Computed values

DFT (r2SCAN) run on FeIrSi2 (space group P4/mmm) finished: DOS within ~0.2 eV of EF = 0.406 states/eV per atom, average vF = 5.430 10⁵ m/s
TM run on ordered Hf₀.₅Zr₀.₅In₀.₅Al₀.₅ (space group #99) finished: DOS within ~0.2 eV of EF = 0.725 states/eV per atom, average vF = 3.885 10⁵ m/s
DFT (LDA) run on SnMnMg (space group #129) finished: DOS within ~0.2 eV of EF = 0.839 states/eV per atom, DOS spin polarization near EF = -26.47 %, max. atomic spin moment ms = 3.114 Bohr magnetons
DFT (LDA) run on WSiC2 (space group Pmn21) finished: DOS within ~0.2 eV of EF = 0.493 states/eV per atom